First-principles data

Calculations on the gas-phase dissociative ionization e⁻ + HfCl2(OMe)2 → HfCl2(OMe) + OCH3⁺ (rearranged) + 2 e⁻ with ωB97M-V//ωB97X-D3(BJ) (remark: not checked against measurements) yield a minimum energy thermochemically required for the reaction at 0 K of 12.41 eV.
Calculations on the gas-phase dissociation GeHEt⁻ → GeH + C2H5⁻ with ωB97M-V//ωB97X-D3(BJ) (remark: not checked against measurements) yield a reaction energy for dissociation at 0 K of 3.52 eV.
With DFT-r2SCAN, we obtain for an O atom (bonded to 3 In and 1 Ga; 3.31 Å from the defect) at interstitial H (charge -1; as a hydroxyl; nearest metals In at 2.7 Å, In at 2.7 Å, In at 2.9 Å, In at 3.0 Å and Ga at 3.0 Å) in amorphous In-Ga-Zn-O (In:Ga:Zn = 3:1:1) (remark: not checked against measurements; a learned potential made the glass; metals trap two of the electrons, and in HSE06 such forms are almost never as stable as charge +1; without the cell's charged background, about 0.2 eV higher per unit of positive charge; with the core hole its sign may differ) an O 1s XPS binding energy shift (initial-state approximation) referenced to the mean of all O sites in the defect-free film of 0.23 eV and an O 1s BE shift (initial state only, same atom, defective minus pristine) of 0.09 eV.
Calculations on the elementary step SiHI2* → SiHI* + I* on the Si-terminated (210) surface of TiSi (cell with b < c < a) with RPBE//rev-vdW-DF2 (remark: a bond is so stretched that an adsorbate may be little more than its pieces; the path may not begin at the reactant's pose) yield a reaction barrier measured from the adsorbed reactant of 0.08 eV.
With DFT (LDA), we obtain for perovskite SrZrO3:Ba (2 Ba_Sr per 8 f.u.) (constant-strain, single-domain values at 0 K for one stress-free quasirandom P21/m structure, pseudocubic axes ordered a ≤ b ≤ c) (remark: not checked against measurements) a secant permittivity along b between ±1 MV/cm of 38.3, an induced polarisation along the b axis at 1 MV/cm of 3.30 μC cm⁻² and a volumetric capacitive energy density at 1 MV cm⁻¹ along b of 1.65 J/cm³.
With r²SCAN-D4//ωB97X-D3(BJ), we obtain for e + ReO(OH) → O + Re(OH)+ + 2e (dissociative ionization, gas phase) (remark: not checked against measurements) a minimum energy thermochemically required for the reaction at 0 K of 14.64 eV.
With ωB97X-D3(BJ), we obtain for gaseous Sn(NH2)2 (name: diamidotin) a distance from central Sn to ligand N of 2.015 Å and an angle subtended at Sn by two N atoms of 94 degrees.
With DFT-r2SCAN, we obtain for one impact of a neutral 15 eV He atom on bare W(100) surface (incident along the normal, on a line that passes 1.46 Å from W at the top and 1.59 Å from W at the top, slab at 0 K) (remark: not checked against measurements; one trajectory, not a mean; too near zero to tell its sign) a residual energy change ΔE (relaxed slab and departed species at rest minus unperturbed slab and free projectile) of 0.00 eV.
Calculations on a slab model of the tetragonal HfO2 (001) surface (P42/nmc, free-standing, 6 cation layers) (1 adsorbed NH3 per face per 25 Å² surface unit cell, indices based on a 3.6 × 3.6 × 5.2 Å unit cell) with one-shot HSE06 on r²SCAN+rVV10 orbitals and geometries (remark: not checked against measurements) yield a parent bulk phase energy with the monoclinic (P21/c) bulk set to zero of 155.5 meV per cation.
Calculations on atomic O adsorbed on Ru(0001) precovered with 2.9 tmm per nm² (1.02 nm² cell, tmm: trimethylenemethane) with rev-vdW-DF2 yield a minimum adsorbate–surface O–Ru distance of 1.98 Å.
Calculations on substitutional nitrogen (N_O) with additional hydrogen near the a-Al2O3/a-InGaZnO4 heterointerface (2.5 Å into the a-InGaZnO4 from interface 1) with DFT-HSE06 (remark: one site in one model; this method missed its lab check) yield an A_iso(14N) of the atom with the highest spin population, q = +1 of 34.6 MHz.
With RPBE on r²SCAN geometries, we obtain for the coherent twin boundary on (111) in Cu3Au (Pm-3m) (remark: not checked against measurements) a fault energy per unit area of 25.9 mJ/m².
Calculations on the reaction Si-CH3 + HF → Si-F + CH4 of one molecule with one Si-CH3 bond in a-SiC:H with 42 at.% H (modeled as Si40C44H60) (one 1.85 Å bond, chosen for its low-lying saddle point, between the attacked Si (bonded to 4 C) and the leaving C (bonded to 3 H and 1 Si, at 105°, 111° and 116° to the bond)) with r²SCAN+rVV10 (remark: not checked against measurements; the glass is a bond-switching model) yield a pre-reactive complex energy relative to the separated reactants (free molecule and empty glass) of -0.50 eV.
Calculations on a 180° domain wall on the (010) plane of Pca2_1 Hf0.929Si0.071O2 (tetragonal order parameter reversed, polar layers in phase, local symmetry Pbca, one randomly generated arrangement with 168 sites) with r²SCAN on r²SCAN+rVV10 geometries (remark: not checked against measurements) yield a γ_DW of 32 mJ/m².
Calculations on orthorhombic ZrVP (Pnma) (r2SCAN-relaxed structure, b < a < c) with r²SCAN with spin–orbit coupling yield a ballistic conductance per unit area across the (111) plane of 0.320 ×10¹⁵ S/m².
Calculations on a gallium–nitrogen divacancy (V_Ga–V_N) in GaN (charge +3, spin 3/2, about Cs symmetry, nucleus: Ga with 4 N at 1.93 to 1.94 Å, 1.94 Å from the atom with the most spin, mean of 2 alike, the lower in isotropic coupling's size of 2 such) with DD-PBE0 on HSE06 geometries (remark: a state with opposed spins is lower; the ground state is unsure; the sign means little, as η is near 1) yield a ⁶⁹Ga quadrupolar coupling constant C_Q of -8.93 MHz.
Calculations on a C atom (in C2H6B; bonded to 3 H and B) of reacted BMe3 (split into C2H6B (on Ir) and CH3 (on Ir)) on pristine Ir(111) (coverage 0.98 × 10¹⁴ cm⁻²) with RPBE ΔSCF on r²SCAN+rVV10 geometries (remark: not checked against measurements; other products may be lower) yield a core-level C 1s binding-energy shift (relative to C bonded to 3 H and B in gaseous BMe3, after adding the adsorbate-free surface's work function) of -1.53 eV.
Calculations on an isolated pair of neutral As and Rh atoms (lowest electronic state found, the interaction energy over the bare nuclei's repulsion) with scalar-relativistic r²SCAN (remark: not checked against measurements) yield a screening function φ(1.3 Å) of 0.00225, a screening function φ(1.4 Å) of 0.00140, a screening function φ(1.5 Å) of 0.000805, a screening function φ(1.6 Å) of 0.000398, a screening function φ(1.8 Å) of -5.6e-05 and a screening function φ(2 Å) of -0.000226.
Calculations on a B–Sb defect pair (B_Si–Sb_Si) in Si (charge 0, atom: B with 3 Si at 2.07 to 2.08 Å and 1 Sb at 2.31 Å, part of the defect) with PBEsol ΔSCF on r²SCAN geometries (remark: such values missed their lab check, which had only other elements; one k-point can split like atoms by about 0.3 eV) yield a B 1s BE shift referenced to the boron-on-silicon defect with charge -1 of 0.65 eV.
With ωB97M-V/SMD//B3LYP-D4, we obtain for the aqueous-phase Si-H cleavage reaction between HCl and the Si(SiH3)3-H cluster representing silicon (3 additional explicit water molecules, 1 M preassociated etchant, direct pathway without adduct formation) (remark: this method missed its lab check) a Gibbs free energy of association of the separated reactants into the reactant complex at 25 °C of 27.2 kJ mol⁻¹, a G(TS) − ΣG(isolated reactants) at 25 °C for Si–Cl formation and Si–H scission with H transfer of 101.6 kJ mol⁻¹ and a Gibbs free energy of the product complex relative to the separated reactants at 25 °C of -13.2 kJ mol⁻¹.
With a collision-limit estimate on ωB97M-V//PBE0-D3(BJ), we obtain for the gas-phase reaction BaF2 → BaF + F (remark: not checked against measurements) a maximum possible log10 k∞ at 200 °C, k∞ in s⁻¹ of -49.6, a maximum possible log10 k∞ at 300 °C, k∞ in s⁻¹ of -38.2 and a maximum possible log10 k∞ at 400 °C, k∞ in s⁻¹ of -30.1.
Calculations on the reaction CH3CHC* → CH2CHC* + H* on Mo(321) with harmonic transition-state theory on r²SCAN+rVV10//rev-vdW-DF2 (remark: the same calculation in rev-vdW-DF2 missed its lab check on barriers) yield a log10(k_1/s⁻¹), forward step, T = 200 °C of 11.8, a log10(k_1/s⁻¹), forward step, T = 300 °C of 12.0, a log10(k_1/s⁻¹), forward step, T = 400 °C of 12.2 and a log10 of the reverse rate coefficient in s⁻¹ per surface site at 300 °C, for unit coverages of the reacting species of 3.4.
Calculations on a substrate-free Hf0.5Zr0.5O2 film 5 cation layers thick, cut parallel to the (111) plane of the monoclinic P21/c crystal (hafnium planes alternating with zirconium planes, each surface having 4 oxygen atom(s) per 49 Å² cell replaced with 2 fluorine atoms apiece) with r²SCAN+rVV10 (remark: not checked against measurements) yield an average net cation charge from Bader analysis in cation layer 1, counted from the termination with the higher vacuum level of 2.75 e, an average net cation charge from Bader analysis in cation layer 2, counted from the termination with the higher vacuum level of 2.67 e, an average net cation charge from Bader analysis in cation layer 3, counted from the termination with the higher vacuum level of 2.66 e, an average net cation charge from Bader analysis in cation layer 4, counted from the termination with the higher vacuum level of 2.66 e and an average net cation charge from Bader analysis in cation layer 5, counted from the termination with the higher vacuum level of 2.75 e.
Calculations on the reaction O(surface) + 2 HF(g) → 2 F(surface) + H2O(g) on initially clean α-Al2O3(0001) slab in which 5.1 oxygen atoms per nm² have each been exchanged for 2 F (lateral cell area of 1.37 nm²) with r²SCAN+rVV10 (remark: not checked against measurements) yield an avg. reaction energy, zero to current coverage of -2.65 eV and a mean reaction energy between 2.9 nm⁻² and this coverage of -2.24 eV.
Calculations on CsCl-type ScZn with rev-vdW-DF2 yield a nearest-neighbour Sc-Sc distance of 3.327 Å, a shortest scandium-zinc distance of 2.881 Å and a nearest-neighbour Zn-Zn distance of 3.327 Å.
Calculations on substitutional O in diamond (C) with DFT-HSE06 yield a d_NN(O–C) at q = +2 of 1.63 Å, a distance of the O atom from the lattice site, charge +2 of 0.02 Å, a d_NN(O–C) at q = +1 of 1.53 Å, a distance of the O atom from the lattice site, charge +1 of 0.26 Å, a d_NN(O–C) at q = 0 of 1.42 Å and a distance of the O atom from the lattice site, charge 0 of 0.33 Å.
With rev-vdW-DF2 + harmonic transition-state theory, we obtain for outward migration of atomic carbon at the silicon-terminated (110) surface of Mo3Si (areal density 1.5 C atoms/nm², from the strongest binding site no more than 2.15 Å below the surface to the strongest one on it) (remark: not checked against measurements) a log10 of the rate coefficient in 1/s at 200 °C of 7.1, a log10 of the rate coefficient in 1/s at 300 °C of 8.2 and a log10 of the rate coefficient in 1/s at 400 °C of 8.9.
Calculations on an O atom (bonded to 2 Ga; 3.40 Å from the defect) at an O vacancy (charge +2; the missing O was bonded to 1 In and 2 Ga; nearest metals Ga at 1.6 Å, Ga at 2.1 Å, In at 2.3 Å, In at 3.3 Å and Zn at 3.6 Å) in InGaZnO4 (amorphous, quench rate = 270 K/ps) with HSE06 on r²SCAN geometries (remark: such values missed their lab check; a learned potential made the glass; includes a lasting rearrangement of the glass) yield a ¹⁷O C_Q of -5.04 MHz.
With CCSD(T)//PBE0-D3(BJ), we obtain for the gas-phase reaction B(vinyl)Cl2 → BHCl2 + C2H2 (remark: not checked against measurements) a Δ‡H at 298 K (one step) of 253.6 kJ mol⁻¹.
With DFT-r2SCAN, we obtain for O vacancy in the vicinity of the a-InGaZnO4/a-SiO2 interface (model no. 2) (0.4 Å into the amorphous SiO2 from interface 1, total charge +2, reaction: H in the O vacancy + H on a nearby anion → the vacancy + H2) (remark: one path at one site in one model; the end is hardly a minimum; no saddle lies above both ends; not checked against measurements) an activation energy for the reverse reaction, E_a,r of 0.00 eV.
Calculations on the gas-phase ion-pair formation e⁻ + GeMe2(NH2)2 → GeMe2(NH2)⁺ + NH2⁻ + e⁻ with ωB97M-V//ωB97X-D3(BJ) (remark: not checked against measurements) yield a minimum energy thermochemically required for the reaction at 0 K of 8.97 eV.
With DFT-r2SCAN, we obtain for AlN (P63mc) (wurtzite structure, in shear on (11-22) along [11-2-3], other stresses relaxed) a Cauchy shear stress at 15.8% shear strain of 13.4 GPa and a Cauchy shear stress at 17.5% shear strain of 10.4 GPa.